First-principles data

At the DFT (r2SCAN) level, Ba₃Nb₄O₁₂ (Im-3m, #229) shows a mass per unit volume of 6.09 g cm⁻³, an energy above the lowest-energy combination of other phases of 10 meV atom⁻¹, a cohesive energy E_c of 6.58 eV/atom and a density of states at the Fermi level of 0.19 per eV per atom. At the DFT (r2SCAN) level, K₄La₇Cl₂₅ (Pm, #6) shows a mass per unit volume of 3.35 g cm⁻³, an energy above the lowest-energy combination of other phases of 20 meV atom⁻¹ and a cohesive energy E_c of 4.43 eV/atom. At the DFT (r2SCAN) level, LuAuS₂ (P2₁/c, #14) shows a mass per unit volume of 8.03 g cm⁻³, an energy above the lowest-energy combination of other phases of 67 meV atom⁻¹ and a cohesive energy E_c of 4.84 eV/atom. At the DFT (r2SCAN) level, BaMg₂MnH₈ (P-3m1, #164) shows a mass per unit volume of 3.25 g cm⁻³, an energy above the lowest-energy combination of other phases of -13 meV atom⁻¹ and a cohesive energy E_c of 2.66 eV/atom.